Simulation summary

Formula	Space group	Functional	Superconducting transition temperature from isotropic Eliashberg theory [K]	experiment
strontium aluminum silicide (SrAlSi)	P-6m2	isotropic Eliashberg theory in PBEsol	4.5	SrAlSi (phase not stated): superconducting temperature = 5.1 K
intermetallic K2Pb7	P-3m1	isotropic Eliashberg theory in PBEsol	3.1	-
intermetallic SrCd	Pm-3m	isotropic Eliashberg theory in PBEsol	0.0	-
intermetallic Na3Ra5Pt	I4mm	isotropic Eliashberg theory in PBEsol	0.0	-
CaNbO3	Pnma	isotropic Eliashberg theory in PBEsol	0.1	-
erbium niobium carbide (ErNb3C4)	R-3m	isotropic Eliashberg theory in r2SCAN	21.1	-
niobium hydride (NbH)	Cccm	isotropic Eliashberg theory in PBEsol	0.0	-
Sn4P3S	Pm-3m	isotropic Eliashberg theory in PBEsol	4.1	-
AlB2-type CaB2	-	isotropic Eliashberg theory in PBEsol	17.0	-
intermetallic TiCu4Ag	F-43m	isotropic Eliashberg theory in PBEsol	3.9	-
Zr2TiN3	P-3m1	isotropic Eliashberg theory in PBEsol	8.1	-
La2CuSb2	P-4m2	isotropic Eliashberg theory in PBEsol	0.0	-